Calculated properties

W substituting for Al at the Σ3 (112)[1-10] symmetric tilt grain boundary in CsCl-type RuAl (1.15 solute atoms per nm²) was studied in PBEsol + Landauer transport (remark: the same calculation in r2SCAN missed its lab check on pure metals' clean boundaries; may not be converged), where its added area-specific resistance vs. the undoped boundary equals 0.060 fΩ m², its area-specific resistance equals 0.682 fΩ m², its mean probability of electron backscattering at the interface equals 48.2 % and its areal Landauer conductance equals 0.7070 ×10¹⁵ S/m².
Ta at the Σ11 (113)[1-10] symmetric tilt grain boundary in fcc Cu (substituting for Cu, 4.72 solute atoms per nm²) was studied in r2SCAN + Landauer transport (remark: this method missed its lab check on pure metals' clean boundaries; may not be converged), where its added area-specific resistance vs. the undoped boundary equals 0.85 fΩ m², its area-specific resistance equals 0.915 fΩ m², its mean probability of electron backscattering at the interface equals 51.0 % and its areal Landauer conductance equals 0.5568 ×10¹⁵ S/m².
the CsCl-type NiAl Σ3 (112)[11̄0] symmetric tilt boundary with interstitial O (4.98 solute atoms per nm²) was studied in r2SCAN + Landauer transport (remark: this method missed its lab check on pure metals' clean boundaries), where its added area-specific resistance vs. the undoped boundary equals 0.61 fΩ m², its area-specific resistance equals 0.900 fΩ m², its mean probability of electron backscattering at the interface equals 48.5 % and its areal Landauer conductance equals 0.5387 ×10¹⁵ S/m².
interstitial O solute at an asymmetric Σ23 40.5° grain boundary in bcc Mo with (5 1̄4 3)/(5̄ 1̄3 6) boundary planes (site ranked 45 of 86 from the most stable by a learned potential, 0.66 solute atoms per nm²) was studied in r2SCAN + Landauer transport (remark: this method missed its lab check on pure metals' clean boundaries), where its added area-specific resistance vs. the undoped boundary equals 0.033 fΩ m², its area-specific resistance equals 0.960 fΩ m², its average reflection probability R for electrons incident from the (5 1̄4 3) grain equals 54.3 %, its average reflection probability R for electrons incident from the (5̄ 1̄3 6) grain equals 53.6 % and its areal Landauer conductance equals 0.5614 ×10¹⁵ S/m².